PET-OMat-S (machine-learned potential) predicts that Pd5InSb (space group P4/mmm) has a formation energy from the elements of -0.5 eV atom⁻¹. HSE06 predicts that Ga$_2$Se$_2$Te (space group I4$_1$md, #109) (-1.5% (110) biaxial strain) (remark: without LO-TO splitting) has a maximum zone-center phonon frequency (no LO-TO splitting) of 290 cm⁻¹.